We ran r2SCAN on the (010) surface of Tb2Al3Si2 (C2/m) (ending in Tb2Al3Si2 over Tb2Al3Si2) and found that its azimuthally averaged tensile surface stress is 2.3 N/m. We ran r2SCAN on the orthorhombic Tl₂AlF₅(100) surface (Cmcm) (top layer a half layer of Tl, then F) and found that its azimuthally averaged tensile surface stress is 0.3 N/m. We ran r2SCAN+rVV10 on the monoclinic boron disulfide(100) surface (P2₁/c) (top layer S, then 2 S) and found that its azimuthally averaged tensile surface stress is 0.0 N/m. We ran r2SCAN on the cotunnite-type strontium hydride(001) surface (Pnma) (top layer H, then Sr) and found that its azimuthally averaged tensile surface stress is -0.4 N/m. We ran r2SCAN on the (10-10) surface of SrPt5 (P6/mmm) (ending in half a plane of SrPt over Pt) and found that its azimuthally averaged tensile surface stress is 1.8 N/m. When the tetragonal BiOSe(103) surface (I4/mmm) (top layer a half layer of Bi, then OSe) is calculated with r2SCAN, the azimuthally averaged tensile surface stress is 1.6 N/m. When the (001) surface of Fe6GeSi (P4/mmm) (ending in half a plane of FeGe over 2 Fe) is calculated with r2SCAN, the azimuthally averaged tensile surface stress is 4.2 N/m. We ran r2SCAN+rVV10 on the rhombohedral Sb₃Se₄(011̄2) surface (R3̄m) (top layer Se, then Se and Sb) and found that its azimuthally averaged tensile surface stress is 0.7 N/m. We ran r2SCAN on the orthorhombic TaFeGe(100) surface (Pnma) (top layer Ta, then Fe) and found that its azimuthally averaged tensile surface stress is -3.9 N/m. We ran r2SCAN on the rhombohedral La₂TeF₄(101̄4) surface (R3̄m) (top layer F, then F and La) and found that its azimuthally averaged tensile surface stress is 0.7 N/m. We ran r2SCAN on the (001) surface of SrHg2 (Imma) (ending in Sr over 2 Hg) and found that its azimuthally averaged tensile surface stress is 0.7 N/m. When the monoclinic YFeSi₂(100) surface (P2₁/m) (top layer Y, then Si) is calculated with r2SCAN, the azimuthally averaged tensile surface stress is 0.5 N/m. When the (101) surface of KNa2BN2 (I4/mmm) (ending in half a plane of K over Na) is calculated with r2SCAN, the azimuthally averaged tensile surface stress is 0.0 N/m. When the chalcopyrite silver indium telluride(110) surface (top layer AgInTe₂, then AgInTe₂) is calculated with r2SCAN+rVV10, the azimuthally averaged tensile surface stress is 0.5 N/m. When the tetragonal Sc₂FeZnC(110) surface (P4/mmm) (top layer a half layer of Sc, then FeZnC) is calculated with r2SCAN, the azimuthally averaged tensile surface stress is 0.3 N/m. We ran r2SCAN on the (0001) surface of Fe5Ge (P-3m1) (ending in half a plane of Ge over Fe) and found that its azimuthally averaged tensile surface stress is 2.0 N/m. We ran r2SCAN on the (110) surface of Ru2VGa (Fm-3m) (ending in Ru2VGa over Ru2VGa) and found that its azimuthally averaged tensile surface stress is 3.3 N/m. When the tetragonal Ba₂Bi(001) surface (I4/mmm) (top layer Ba, then Bi) is calculated with r2SCAN+rVV10, the azimuthally averaged tensile surface stress is 0.7 N/m. We ran r2SCAN on the tetragonal LaNi₂Si₂(101) surface (I4/mmm) (top layer a half layer of La, then Ni) and found that its azimuthally averaged tensile surface stress is 1.2 N/m. We ran r2SCAN on the orthorhombic CdBeS₂(010) surface (Pmc2₁) (top layer Cd, then S) and found that its azimuthally averaged tensile surface stress is 0.1 N/m. When the tetragonal LaPdSiN(100) surface (P4/nmm) (top layer LaPdSiN, then LaPdSiN) is calculated with r2SCAN, the azimuthally averaged tensile surface stress is 0.4 N/m. We ran r2SCAN+rVV10 on the (010) surface of Ba2LaGeSe5 (Cmc21) (ending in Se over Se) and found that its azimuthally averaged tensile surface stress is -0.2 N/m. When the orthorhombic CaRhIn₄(100) surface (Pmma) (top layer a half layer of In, then In and CaRhIn) is calculated with r2SCAN, the azimuthally averaged tensile surface stress is 0.3 N/m. We ran r2SCAN on the thiospinel CuTi₂S₄(111) surface (top layer a half layer of Ti, then Cu) and found that its azimuthally averaged tensile surface stress is -0.9 N/m. We ran r2SCAN on the cubic CrGa₄(100) surface (Im3̄m) (top layer a half layer of Cr, then 4 Ga) and found that its azimuthally averaged tensile surface stress is 0.5 N/m. When the A15 Ta₃Au(110) surface (top layer a half layer of Au, then Ta) is calculated with r2SCAN, the azimuthally averaged tensile surface stress is 2.3 N/m. We ran r2SCAN+U on the monoclinic MnOF(100) surface (C2/m) (top layer F, then Mn₂O₂) and found that its azimuthally averaged tensile surface stress is 0.2 N/m. We ran r2SCAN+rVV10 on the tetragonal LaSbS(001) surface (P4/nmm) (top layer S, then La) and found that its azimuthally averaged tensile surface stress is 2.1 N/m. We ran r2SCAN on the hexagonal Ba₄Al₅(0001) surface (P6₃/mmc) (top layer Ba, then Al) and found that its azimuthally averaged tensile surface stress is 0.4 N/m. We ran r2SCAN on the (101) surface of Na2H4Te2O7 (P-1) (ending in TeO over O) and found that its azimuthally averaged tensile surface stress is -0.2 N/m. We ran r2SCAN on the orthorhombic Sr₃Tl₅(110) surface (Cmcm) (top layer Tl, then Sr) and found that its azimuthally averaged tensile surface stress is 0.2 N/m. We ran r2SCAN+rVV10 on the rhombohedral Sb₁₆Se₃(101̄19) surface (R3̄m) (top layer Sb₁₆Se₃, then Sb₁₆Se₃) and found that its azimuthally averaged tensile surface stress is -0.1 N/m.